DFT results

ordered Hg0.6Zn0.4Te (Imm2) was studied in r²SCAN+D3(BJ), where its enthalpy of formation equals -0.31 eV per atom.

Within DFT-r2SCAN, Ca3Zn (Pnma) is found to have an enthalpy of formation of -0.12 eV per atom.

RbTl3Ta2S2Br10 (Pmm2) was studied in PET-MAD-S 1.6 (machine-learned potential), where its enthalpy of formation equals -1.27 eV per atom.

Within vdW-DF, BaNi3Ga2 (P-1) (remark: doubtful: it includes the strain energy of another functional's geometry) is found to have an enthalpy of formation of -0.27 eV per atom.